Simulation summary

Formula	Space group	System	Functional	Remark	Result
6-cation-layer unsupported (101) slab of anatase TiO2 (space group I41/amd)	-	2x1 cell, bare film, Sr-doped at 1 Ti sites with 1 O vacancy, cell area 39 Å², dopants in the 2nd cation layer	r²SCAN+rVV10	not checked against measurements; the k-mesh can miss a band edge	ionization energy of the surface near the dopants 7.98 eV; ionization potential on the side away from the dopants 7.71 eV; EEA at the dopant-side face 5.30 eV; surface electron affinity on the side of the slab furthest from the dopant atoms 5.02 eV; calculated E_gap (counting any surface states) 2.68 eV
N2H4 adsorbed on Ir(111) with a precoverage of 2.9 CH2CHCH2 nm⁻²	-	A = 1.03 nm²	RPBE//rev-vdW-DF2	the same calculation in rev-vdW-DF2 missed its lab check on clean surfaces	adsorption energy, with more negative values meaning stronger binding 0.08 eV; coverage-induced change in adsorption energy from the clean surface (positive if weaker) 0.82 eV
TiN(111) with a complete NH monolayer at the would-be N positions	-	N atom (in F2HN, which has no bond to the surface; bonded to H and 2 F; donating an H bond to N) of reacted NF3 (split into F2HN (with H from the slab, with no bond to the surface) and F (on Ti)), coverage 1.08 × 10¹⁴ cm⁻²	r²SCAN ΔSCF on r²SCAN+rVV10 geometries	its lab check passed, but had no case like this; an idealized termination; other products may be lower	initial-state contribution to the N 1s core-level shift relative to the substrate peak 4.23 eV
amorphous In-Ga-Zn oxide (In:Ga:Zn = 2:1:1)	-	Ga atom (bonded to 4 O; to 5 O without the defect; 2.67 Å from the defect) at interstitial H (charge -1; as a hydroxyl; nearest metals Ga at 2.4 Å, In at 2.5 Å, Ga at 2.7 Å, Zn at 2.7 Å and In at 2.7 Å)	r²SCAN	not checked against measurements; a learned potential made the glass; metals trap two of the electrons, and in HSE06 such forms are almost never as stable as charge +1; includes a lasting rearrangement of the glass; without the cell's charged background, about 0.2 eV higher per unit of positive charge; with the core hole its sign may differ	initial-state chemical shift of the Ga 1s binding energy from its mean in the defect-free film 0.18 eV; Ga 1s BE shift (initial state only, same atom, defective minus pristine) 0.08 eV
MgO (magnesium oxide)	-	substitutional Cr on the Mg site, spin state with total moment 3 μB for defect charge +1 and 4 μB for defect charge 0	HSE	such values missed their lab check	E_rel (q = +1, from the q = 0 geometry) 1.64 eV; HR factor, q = +1, starting at the q = 0 geometry 23; effective phonon energy ħΩ in charge state +1, along the +1/0 configuration coordinate 66 meV; E_rel (q = 0, from the q = +1 geometry) 1.73 eV; HR factor, q = 0, starting at the q = +1 geometry 25; effective phonon energy ħΩ in charge state 0, along the +1/0 configuration coordinate 65 meV
amorphous InGaZnO4 with a surface OH density of 6.9 nm⁻²	-	band of the Hf-Cl stretch of Cl bonded to Hf (the lower in wavenumber of 2 such; one mode per cell) at the reacting site before the step O-H* + O-HfCl3* → (O)2HfCl2* + HCl (earlier: HfCl4 binds at O-H and loses Cl as HCl), simulation cell of 1.2 nm²	GGA-PBEsol	one small patch, and a learned potential made the glass	average length of the stretching bonds 2.425 Å
β-gallium oxide	-	substitutional Be on the Ga site, charge +1, spin 1, on the Ga site with 4 O at a mean 1.84 Å, about C1 symmetry, nucleus: Ga with 4 O at 1.83 to 1.87 Å, 5.13 Å from the atom with the most spin	PBEsol on HSE06 geometries	a lower, rearranged state exists; the isotropic part lacks core polarization	⁶⁹Ga isotropic hyperfine coupling -14.6 MHz; b(⁶⁹Ga) (axial hf term, A∥ = a + 2b) 0.45 MHz
HfO2(-111) (monoclinic, fluorinated surface, 18.3 F/nm²)	-	ligand transfer F* + SnCl2 → Cl* + SnFCl, which hands Cl to a top Hf atom (originally bonded to 5 F and 3 O), cell area 1.31 nm²	RPBE//r²SCAN+rVV10	r2SCAN+rVV10 missed its lab check on barriers; a lower path may exist; the barrier may be largely the molecule's release from another site; the product has a lower form; the products lie above the transition state; the saddle covers only part of the step; the starting site has a lower form; the surface is metastable, as it has a lower form	maximum energy climb along the path through desorption, from any state to a later one 2.40 eV
formation of the [Sn(C2H3O2)(OH)4(H2O)]⁻ anion by H⁺ release from aqueous [Sn(C2H3O2)(OH)3(H2O)2]	-	ligand, in any protonation state: acetate	r²SCAN-D4/SMD//B3LYP-D4 with 12 explicit outer waters	the same calculation in ωB97M-V/SMD missed its lab check; the method's mean absolute error on like measurements is 2.6 log units	acid ionization constant (pK_a) at 25 °C 3.4
BiSbTe3	P2/m	Ta on Sb's site, an ordered alloy	r²SCAN+rVV10 with HSE06 band edges	an unsure finite-size correction; a charge may not be stable; this method missed its lab check on levels	zero-phonon line for hole capture in charge state +1 0.43 eV; relaxation energy for hole capture in charge state +1 0.12 eV; free-to-bound emission linewidth at room temperature (hole capture in charge state +1) 0.19 eV
BSG dielectric containing four boron atoms per 15 silicon atoms (represented by Si30B8O72)	-	one He atom, deepest energy well in a single cell, centered 3.09 Å from the closest atom of the undisturbed matrix, with a closest contact of 3.10 Å between He and O	rev-vdW-DF2 on r²SCAN+rVV10 geometries	not checked against measurements; the glass is a bond-switching model	insertion energy (from the gas phase, negative when bound) -0.06 eV
freestanding rutile-type TiO2 (P42/mnm) nanosheet with (110) faces and a thickness of 6 cation layers	-	2 × 1 lateral supercell, no passivation, Sc_Ti ×2 and V_O ×1 per 38 Å² cell, dopants in the outermost cation plane	one-shot HSE06 on r²SCAN+rVV10 orbitals and geometries	not checked against measurements; one-shot gaps come out too wide in this compound; the k-mesh can miss a band edge	EEA at the dopant-side face 3.69 eV; surface electron affinity on the side of the slab furthest from the dopant atoms 4.36 eV; calculated E_gap (counting any surface states) 3.89 eV
a-InGaZnO (In:Ga:Zn = 2:1:3)	-	O atom (bonded to 2 In and 2 Zn at 1.91 to 2.25 Å), no defects, quench #3	LAK on r²SCAN geometries	such values missed their lab check; a learned potential made the glass	¹⁷O quadrupole coupling C_Q (eQV_zz/h) -1.60 MHz
Cu (copper)	Fm-3m, #225	decohesion at a (100) layer of zirconium atoms substituting for copper, Γ_Zr = 3.92 nm⁻² (1 per 4 primitive 2D cells), cell charge q = 0, cleaved between atomic planes spaced by 1.79 Å	PBEsol on rescaled r²SCAN geometries	not checked against measurements	rigid ΔW_sep per Zr atom (doped minus pure crystal) 0.03 eV; peak cohesive stress in unrelaxed cleavage, approximated by the stress at r2SCAN's peak-stress opening 23.9 GPa; relative change in peak traction compared with the pure crystal, estimated at the r2SCAN peak opening -4.2 %
the reaction CCHCHO* → CHCHC* + O* on Pt(111)	-	-	RPBE//rev-vdW-DF2	-	ETS − EIS, with the adsorbed reactant as initial state 2.22 eV
gas-phase dissociative electron attachment e⁻ + Pd(OH)(hfac) → Pd(OH)⁻ + hfac	-	hfac: hexafluoroacetylacetonato	r²SCAN-D4//ωB97X-D3(BJ)	not checked against measurements	0 K thermochemical limit for the reaction 1.96 eV
amorphous In-Zn oxide (In:Zn = 1:2)	-	O atom (bonded to 1 In and 2 Zn at 1.98 to 2.07 Å), defect-free, quenched sample 4	LAK on r²SCAN geometries	such values missed their lab check; a learned potential made the glass	¹⁷O quadrupole coupling C_Q (eQV_zz/h) 3.36 MHz
a-InGaZnO (In:Ga:Zn = 3:1:1)	-	Ga atom (bonded to 4 O; 3.55 Å from the defect) at interstitial H (charge -1; as a hydroxyl; nearest metals In at 2.7 Å, In at 2.7 Å, In at 2.7 Å, In at 2.8 Å and Ga at 3.1 Å)	r²SCAN	such values missed their lab check; a learned potential made the glass; metals trap two of the electrons, and in HSE06 such forms are almost never as stable as charge +1; includes a lasting rearrangement of the glass; the sign means little, as η is near 1	NQCC C_Q for Ga-71 11.2 MHz; EFG asymmetry parameter η 0.92
reaction SiH(CH3)3(g) → SiC(s) + H2(g) + 2 CH4(g)	-	-	rev-vdW-DF2	not checked against measurements	reaction energy from total electronic energies -0.45 eV; Gibbs free energy change at 200 °C for gaseous reactants and products each at 1 bar -1.55 eV; Gibbs free energy change at 300 °C for gaseous reactants and products each at 1 bar -1.74 eV; Gibbs free energy change at 400 °C for gaseous reactants and products each at 1 bar -1.93 eV
cubic BAs	F-43m	Cl migration by the interstitial mechanism, path: the lowest for long-range travel, charge -1	GGA-PBEsol	not checked against measurements	ΔP_min, lowest principal value of the transition-state elastic dipole tensor less the orientational average of the ground-state one (P > 0 for expansion) -11.9 eV; intermediate principal value of the saddle-point elastic dipole tensor relative to the orientation-averaged ground state (positive = expansive) 4.5 eV; ΔP_max, largest principal elastic dipole of the transition state after subtracting the orientation-averaged ground-state dipole (positive for dilatation of the crystal) 4.9 eV
GaF3(01-12) (6-fold coordinated site)	-	reaction Ga(C2H5)* + F* + Zn(C2H5)2(g) → Ga(C2H5)2* + ZnF(C2H5)(g) at a top Ga atom (originally bonded to 6 F), cell area 2.01 nm²	RPBE//r²SCAN+rVV10	not checked against measurements; a state may be metastable	reaction energy of the ligand's uptake 0.12 eV
β-Si3N4(0001) (NH2: 6.0/nm², NH: 6.0/nm²)	-	reaction Al-N-H* + BCl3 → Al-N-BCl2* + HCl (next cycle's ligand exchange; following N-H* + AlMe3 → N-AlMe2* + CH4 and then N-AlMe2* + NH3 → N-AlMe(NH2)* + CH4 and then N-AlMe(NH2)* + NH3 → N-Al(NH2)2* + CH4; the grafted Al is bonded to one N and two NH2 of the surface), simulation cell of area 1.50 nm²	HSE06-D3(BJ)//r²SCAN+rVV10	r2SCAN+rVV10 missed its lab check on barriers	ΔE‡ relative to the adsorbed reactants 0.80 eV; transition-state energy relative to the separated reactants -1.44 eV; reverse activation barrier Ea,r with respect to the adsorbed products 0.04 eV; largest energy rise from any state to any later state along the reaction coordinate, including product desorption 1.33 eV
Cl_O at a singly Hf-coordinated O dangling-bond site near the amorphous HfO2/1L-WS2 interface	-	depth in a-HfO2 = 2.0 Å, relative to interface 1	HISS	one site in one model; not checked against measurements	passivation reaction energy (negative if exothermic) exchanging atoms with Cl2 molecules and O2 molecules (Fermi level at mid-gap of monolayer WS2) -0.81 eV
HfO2/SiO2 on (001) Si0.75Ge0.25 coherently strained to silicon	-	Si dangling bond (backed by two Ge and one Si) with added OH (charge 0; 0.3 Å into the amorphous SiO2 from the Si0.75Ge0.25/SiO2 interface at the channel's lower face; nearest its centre are O at 0.5 Å, H at 1.0 Å and Si at 1.3 Å) in a stack	PBEsol on HSE06 geometries	atoms' shifts narrowly missed their lab check; one small model of the interface; the alloy is an ordered stand-in	change in initial-state O 1s binding energy caused by the defect at one atom 3.8 Å from its centre 0.16 eV; change in initial-state Si 2p binding energy caused by the defect at one atom 3.8 Å from its centre 0.00 eV; change in initial-state O 1s binding energy caused by the defect at one atom 4.0 Å from its centre 0.01 eV; change in initial-state Si 2p binding energy caused by the defect at one atom 4.3 Å from its centre 0.08 eV; change in initial-state O 1s binding energy caused by the defect at one atom 4.3 Å from its centre 0.02 eV; change in initial-state Si 2p binding energy caused by the defect at one atom 4.5 Å from its centre 0.04 eV
h-BN	P63/mmc	B on N's site next to Be on B's site, at the measured lattice, charge +3, atom: N with 4 B at 1.54 to 1.58 Å, 1.5 Å from the defect	r²SCAN ΔSCF	such values missed their lab check	binding-energy shift of the N 1s photoemission peak from its position in the defect-free material 4.43 eV; initial-state contribution to the N 1s core-level shift relative to the perfect crystal 4.61 eV; ΔEB(N 1s) due to final-state effects (vs. the pristine host) -0.18 eV
Re monomer on Rh(111)	-	not reacted with the substrate	r²SCAN+rVV10	this method missed its lab check; the slab's magnetism may be an artefact	single-atom adsorption strength relative to the gas-phase atom (higher = more strongly bound) 5.20 eV
amorphous Si2N2O with 1.7 NH2, 3.4 OH and 3.4 NH per nm²	-	etch step (*NH)2(*O)SiF + HF(g) → (*NH)(*O)SiF2 + *NH2 (HF breaking the Si-N back bond, with a neighbouring group of the surface as the proton's relay), at a site where one Si atom starts bonded to F at 1.59, O at 1.64, N at 1.69, N at 1.71 Å, 1.18 nm² cell	HSE06-D3(BJ)//r²SCAN+rVV10	not checked against measurements; one patch of a glass that a learned potential made; one site of one small amorphous model; the surface is metastable, as it has a lower form	binding energy of the reactant on the surface before reaction (negative if bound) -0.89 eV
ScAl7N8	Cm	Bi on Sc's site, an ordered alloy, with the pure elements as reservoirs	HSE	a hybrid suits this metal reservoir poorly; not checked against measurements	formation energy E_f of the defect with charge -2 for a Fermi level at the top of the valence band 17.80 eV
Fe5 cluster on Ag(111)	-	not reacted with the substrate	r²SCAN+rVV10	this method missed its lab check	flat-lying to heaped or upright conversion energy -0.48 eV
rutile GeO2	P42/mnm	vacancy of O next to a vacancy of O, charge +1, spin 1/2, about C2h symmetry, nucleus: O with 3 Ge at 1.86 to 1.87 Å, 1.86 Å from the atom with the most spin, mean of 2 alike	r²SCAN on HSE06 geometries	in a test radical the isotropic part was over 25% off the all-electron value	isotropic hyperfine parameter a for ¹⁷O -45.6 MHz; axial component of the ¹⁷O hyperfine tensor, (A∥ − A_iso)/2 -7.07 MHz
Hf0.25Zr0.75O2:La (Pca2₁, 6.25% cation-site substitution, 1.56% of O sites vacant for charge balance)	-	zero stress, single Zr23Hf7La2O63 SQS cell, homogeneous polarization switching with polar and spacer layers interchanged	r²SCAN	the same calculation in r2SCAN+rVV10 missed its lab check; real films switch at far lower fields	intrinsic coercive field from max. dE/dP along the path, forward switching 8.9 MV/cm; intrinsic coercive field from max. dE/dP along the path, backward switching 4.2 MV/cm
gas-phase dissociative electron attachment e⁻ + NbCl4(OtBu) → NbCl4⁻ + OtBu	-	-	r²SCAN-D4//ωB97X-D3(BJ)	not checked against measurements	0 K thermochemical limit for the reaction 1.04 eV